DFT results

With r2SCAN+U and HSE06, we obtain for Cl8Mn3Na2 (R-3m) a low-frequency dielectric constant of 6.3. Calculations on indium gallium zinc oxide (R3m) with r2SCAN yield a low-frequency dielectric constant of 10.6. Calculations on ordered Sn0.75Ge0.25Se (Pm) with r2SCAN and r2SCAN+rVV10 yield a low-frequency dielectric constant of 28.6. Calculations on Ca2WN3 (P-1) with r2SCAN yield a low-frequency dielectric constant of 14.9. Calculations on CsF4IO (Pnma) with r2SCAN yield a low-frequency dielectric constant of 5.4. Calculations on GaInS2Se2Zn (C2) with r2SCAN yield a low-frequency dielectric constant of 9.4. Calculations on Ba3ZnB5O10(PO4) (Pmn21) with r2SCAN yield a low-frequency dielectric constant of 8.7. With r2SCAN, we obtain for Bi2O6PdZn (R3) a low-frequency dielectric constant of 36.3. Calculations on GaO5SbSr (C2/c) with r2SCAN yield a low-frequency dielectric constant of 10.7. Calculations on Ba6SnNb4O18 (R-3m) with r2SCAN yield a low-frequency dielectric constant of 31.2. With r2SCAN, we obtain for Cu2GeS3TeZn (Cm) a low-frequency dielectric constant of 12.2. Calculations on Br4ORb6 (R-3c) with r2SCAN and r2SCAN+rVV10 yield a low-frequency dielectric constant of 5.4. With r2SCAN and r2SCAN+rVV10, we obtain for AgBiS4Sn (Imma) a low-frequency dielectric constant of 21.7. Calculations on CuMg14O16Zn (P4/mmm) with r2SCAN and HSE06 yield a low-frequency dielectric constant of 10.6. Calculations on Au2GeS3 (Cmc21) with r2SCAN and r2SCAN+rVV10 yield a low-frequency dielectric constant of 8.1. Calculations on Al2As4Sr3 (C2/c) with r2SCAN and r2SCAN+rVV10 yield a low-frequency dielectric constant of 15.1. With r2SCAN and r2SCAN+rVV10, we obtain for Ba3SeS2 (P-3m1) a low-frequency dielectric constant of 12.4. Calculations on K2Ca(SO4)2·H2O (P21/m) with r2SCAN yield a low-frequency dielectric constant of 6.3. With r2SCAN, we obtain for O6PdV2 (C2/c) a low-frequency dielectric constant of 10.3. Calculations on EuTaO4 (P2/c) with r2SCAN and HSE06 yield a low-frequency dielectric constant of 16.1. With r2SCAN, we obtain for elpasolite cesium sodium yttrium fluoride (Fm-3m) a low-frequency dielectric constant of 7.7. With r2SCAN and HSE06, we obtain for CuTi2O5 (C2/c) a low-frequency dielectric constant of 26.1. With r2SCAN and r2SCAN+rVV10, we obtain for Al2Te6Zn3 (R3) a low-frequency dielectric constant of 9.9. With r2SCAN, we obtain for CaO6PtY2 (P21/c) a low-frequency dielectric constant of 19.8.